{"formula": "zinc-blende GeC", "sg": "F-43m", "xc": "r2SCAN+rVV10", "shear modulus (Hill average) [GPa]": 158.9, "Young's modulus (Hill average) [GPa]": 376.1, "Poisson's ratio (Hill average)": 0.183, "longitudinal speed of sound in a polycrystal [km/s]": 8.380, "transverse speed of sound in a polycrystal [km/s]": 5.218, "elastic Debye temperature [K]": 747.0}
{"formula": "ordered SnSi1.5Ge1.5C", "sg": "Cm", "xc": "PET-OMat-S (machine-learned potential)", "shear modulus (Hill average) [GPa]": 50.99, "Young's modulus (Hill average) [GPa]": 127.7, "Poisson's ratio (Hill average)": 0.252, "Vickers hardness (empirical estimate) [GPa]": 7.700, "longitudinal speed of sound in a polycrystal [km/s]": 5.602, "transverse speed of sound in a polycrystal [km/s]": 3.228}
{"formula": "YGaO3", "sg": "R32", "xc": "MACE-MPA-0+D3(BJ) (machine-learned potential)", "shear modulus (Hill average) [GPa]": 62.44, "Young's modulus (Hill average) [GPa]": 166.5, "elastic constant C11 [GPa]": 270.2, "elastic constant C12 [GPa]": 133.9, "elastic constant C13 [GPa]": 120.3, "elastic constant C33 [GPa]": 218.5}
{"formula": "Ta3Nb3CN5", "sg": "P4mm", "xc": "PET-OMat-S (machine-learned potential)", "shear modulus (Hill average) [GPa]": 125.8, "Young's modulus (Hill average) [GPa]": 331.4, "elastic constant C11 [GPa]": 498.8, "elastic constant C12 [GPa]": 304.9, "elastic constant C13 [GPa]": 155.9, "elastic constant C33 [GPa]": 505.0}
{"formula": "ordered Hf0.5Zr0.5GeO4", "sg": "P2", "xc": "SevenNet-0 (machine-learned potential)", "shear modulus (Hill average) [GPa]": 35.86, "Young's modulus (Hill average) [GPa]": 100.4, "highest zone-centre vibration of the computed cell [cm⁻¹]": 821.7, "Poisson's ratio (Hill average)": 0.400, "longitudinal speed of sound in a polycrystal [km/s]": 6.011, "transverse speed of sound in a polycrystal [km/s]": 2.454}
{"formula": "BeTa3Ga", "sg": "Cmmm", "xc": "PET-OMat-S (machine-learned potential)", "shear modulus (Hill average) [GPa]": 92.43, "Young's modulus (Hill average) [GPa]": 235.4, "Poisson's ratio (Hill average)": 0.273, "longitudinal speed of sound in a polycrystal [km/s]": 4.721, "transverse speed of sound in a polycrystal [km/s]": 2.637, "elastic Debye temperature [K]": 350.3}
{"formula": "ordered Li2GeSe2.5S0.5", "sg": "P1", "xc": "PET-MAD-S 1.6 (machine-learned potential)", "shear modulus (Hill average) [GPa]": 14.06, "Young's modulus (Hill average) [GPa]": 36.60, "highest zone-centre vibration of the computed cell [cm⁻¹]": 391.1, "energy of mixing from Li2GeS3 and Li2GeSe3 in the Cc structure [meV/atom]": 10.79}
{"formula": "akimotoite (magnesium metasilicate)", "sg": "R-3", "experiment": "shear modulus 132 GPa (akimotoite), C11 472 GPa (ilmenite, single crystal), C12 168 GPa (ilmenite structure, 298 K), C13 70 GPa (ilmenite structure, 298 K), C33 382 GPa (ilmenite structure, 298 K); MgSiO3 (phase not stated): Young's modulus 90 GPa (ceramic)", "xc": "DFT (PBE)", "shear modulus (Hill average) [GPa]": 119.1, "Young's modulus (Hill average) [GPa]": 295.7, "elastic constant C11 [GPa]": 420.3, "elastic constant C12 [GPa]": 139.2, "elastic constant C13 [GPa]": 70.36, "elastic constant C33 [GPa]": 339.3}
{"formula": "ordered Mg0.5Zn0.5Ga2O4", "sg": "F-43m", "xc": "SevenNet-0 (machine-learned potential)", "shear modulus (Hill average) [GPa]": 64.03, "Young's modulus (Hill average) [GPa]": 169.6, "highest zone-centre vibration of the computed cell [cm⁻¹]": 658.4, "energy of mixing from ZnGa2O4 and MgGa2O4 in the Fd-3m structure [meV/atom]": -1.778, "Poisson's ratio (Hill average)": 0.324, "longitudinal speed of sound in a polycrystal [km/s]": 6.719}
{"formula": "Fe3Co3NiPd2", "sg": "P31m", "xc": "MACE-MPA-0 (machine-learned potential)", "shear modulus (Hill average) [GPa]": 65.42, "Young's modulus (Hill average) [GPa]": 173.5, "highest zone-centre vibration of the computed cell [cm⁻¹]": 240.3, "energy of mixing from FeCoPd and FeCoNi in the P3m1 structure [meV/atom]": 6.848}
{"formula": "ScHf2Zr2AlN2", "sg": "P3m1", "xc": "SevenNet-l3i5 (machine-learned potential)", "shear modulus (Hill average) [GPa]": 48.10, "Young's modulus (Hill average) [GPa]": 128.5, "highest zone-centre vibration of the computed cell [cm⁻¹]": 444.1, "energy of mixing from ScHf4AlN2 and ScZr4AlN2 in the P-6m2 structure [meV/atom]": -9.912}
{"formula": "Mg2CuAg3", "sg": "R-3m", "xc": "PET-OMat-S (machine-learned potential)", "shear modulus (Hill average) [GPa]": 22.78, "Young's modulus (Hill average) [GPa]": 61.77, "highest zone-centre vibration of the computed cell [cm⁻¹]": 261.6, "Poisson's ratio (Hill average)": 0.356, "longitudinal speed of sound in a polycrystal [km/s]": 3.934, "transverse speed of sound in a polycrystal [km/s]": 1.861}